Calculated properties

Compound & Space group & Case & Method & Calculated smallest valence-to-conduction band gap at the same k-point [eV] \\
\hline
Li4InVO6 & Cm & +0.5% biaxial strain in the (001) plane & GW (G₀W₀@PBE) & 5.172 \\